r²SCAN+rVV10 predicts that an m-HfO2 (100) slab in vacuum (P21/c, 2 cation layers) (unpassivated) (remark: the same calculation in HSE06 missed its lab check; the k-mesh can miss a band edge) has an ionisation energy (from the bulk band edge, mean of both faces) of 7.69 eV.
r²SCAN+rVV10 gives a free-standing (010) film of 4 cation layers cut from polar orthorhombic (Pca21) ZrO2 (polar axis c, with 2 × (O replaced by 2 F) on each face per 27 Å² cell) (remark: not checked against measurements; it may have no barrier to the lower form; only metastable; the k-mesh can miss a band edge) an ionisation energy (face with the higher vacuum level) of 9.65 eV, an ionisation energy (face with the lower vacuum level) of 7.88 eV, an electron affinity (face with the higher vacuum level) of 5.36 eV, an electron affinity (face with the lower vacuum level) of 3.59 eV and a computed band gap (counting any surface states) of 4.3 eV.
one-shot HSE06 on r²SCAN+rVV10 orbitals and geometries predicts that a free-standing (-111) film of 8 cation layers cut from monoclinic (P21/c) Hf0.5Zr0.5O2 (Hf and Zr in alternate planes, with 4 × (O replaced by 2 F) on each face per 44 Å² cell) (remark: this method missed its lab check; the k-mesh can miss a band edge) has an ionisation energy (from the bulk band edge, face with the higher vacuum level) of 10.66 eV and an ionisation energy (from the bulk band edge, face with the lower vacuum level) of 10.34 eV.